Computed values

r²SCAN + T-matrix gives interstitial C in wurtzite AlN (P63mc) (charge -2) (remark: not checked against measurements; the defect's scattering is probably a little low; a charged defect's resonance can depend on the cell's size) a lowest resonant phonon-scattering frequency (sharp or broad, from the scattering phase shifts) of 5.8 THz.
HSE06 (partly with r²SCAN force constants) + T-matrix gives Li on the Si site in 4H-silicon carbide (#186) (4H, Si(k) site, neutral charge state, 3 unpaired electrons) (remark: not checked against measurements; leaves out scattering by the defect's spin or reorientation; the change in the bonds probably reaches beyond the atoms calculated; from a small supercell, whose images affect the defect strongly) a lowest resonant phonon-scattering frequency (sharp or broad, from the scattering phase shifts) of 6.5 THz.
PBEsol (partly with r²SCAN force constants) + T-matrix predicts that W on the Sn site in rutile stannic oxide (q = +2) (remark: not checked against measurements; the defect's scattering is probably a little low; a charged defect's resonance can depend on the cell's size; the change in the bonds probably reaches beyond the atoms calculated) has a lowest resonant phonon-scattering frequency (sharp or broad, from the scattering phase shifts) of 2.1 THz.
HSE06 (partly with r²SCAN force constants) + T-matrix predicts that Fe on Zn's site in ZnInGaO4 (R3m) (ordered model, charge +2, 4 unpaired electrons) (remark: not checked against measurements; the defect's scattering is probably a little low; a charged defect's resonance can depend on the cell's size; leaves out scattering by the defect's spin or reorientation; the real, disordered material conducts heat much less well) has a lowest resonant phonon-scattering frequency (sharp or broad, from the scattering phase shifts) of 2.5 THz.
r²SCAN + T-matrix gives Ni on the Ge site in zincblende GeSi (ordered host, defect in charge state 0) (remark: not checked against measurements; rough, as its electronic state depends on the k-points; the real, disordered material conducts heat much less well) a lowest resonant phonon-scattering frequency (sharp or broad, from the scattering phase shifts) of 1.2 THz.
HSE06 (partly with r²SCAN force constants) + T-matrix gives Fe at an interstitial site in zincblende gallium(III) arsenide (charge-neutral, N↑ − N↓ = 2) (remark: not checked against measurements; leaves out scattering by the defect's spin or reorientation) a lowest resonant phonon-scattering frequency (sharp or broad, from the scattering phase shifts) of 3.6 THz.
r²SCAN + T-matrix gives Mg at an interstitial site in c-silicon (q = +2) (remark: not checked against measurements) a lowest resonant phonon-scattering frequency (sharp or broad, from the scattering phase shifts) of 7.2 THz.
PBEsol (partly with r²SCAN force constants) + T-matrix predicts that Si at an interstitial site in boron nitride (#216) (q = +2) (remark: not checked against measurements; the defect's scattering is probably a little low; a charged defect's resonance can depend on the cell's size; from a small supercell, whose images affect the defect strongly) has a lowest resonant phonon-scattering frequency (sharp or broad, from the scattering phase shifts) of 4.8 THz.
PBEsol (partly with r²SCAN force constants) + T-matrix predicts that Cu on B's site in cubic BAs (F-43m) (charge -2) (remark: not checked against measurements) has a lowest resonant phonon-scattering frequency (sharp or broad, from the scattering phase shifts) of 3.3 THz.
r²SCAN + T-matrix predicts that Ir on the Ga site in hexagonal gallium(III) nitride (q = +2) (remark: not checked against measurements; the defect's scattering is probably a little low; a charged defect's resonance can depend on the cell's size) has a lowest resonant phonon-scattering frequency (sharp or broad, from the scattering phase shifts) of 2.5 THz.